Computed values

- Rb6PtTe2 in Immm, (101) surface, slab: large: the study of adsorption in HSE06+D4 (starting from r2SCAN+rVV10's structures) adsorption energy of H by HSE06+D4 -0.31 eV